## hexagonal CdAu (P-6m2)
GGA-PBEsol results
cell parameter a: 3.018 Å
lattice parameter c: 4.638 Å
density ρ: 14.05 g cm⁻³
avg. NN distance rNN: 2.901 Å
minimum distance between any two atoms: 2.901 Å
experiment: CdAu (trigonal, P31m): density 14.02 g/cm³ (298 K, X-ray density, X-ray diffraction)

## B11 TiAg (P4/nmm), (110) surface, 6.1 Å film
GGA-PBEsol results
avg. NN distance rNN: 2.767 Å
slab thickness between the outermost nuclei: 4.079 Å
minimum distance between any two atoms: 2.710 Å

## MnP-type PtGe (Pnma), (001) surface, 12.1 Å film
DFT-LDA results
avg. NN distance rNN: 2.463 Å
slab thickness between the outermost nuclei: 11.20 Å
minimum distance between any two atoms: 2.425 Å

## rhombohedral GeSb2Te4 (10-11) (R-3m), 3.7 Å film
GGA-PBEsol results
avg. NN distance rNN: 2.880 Å
slab thickness between the outermost nuclei: 3.891 Å
minimum distance between any two atoms: 2.839 Å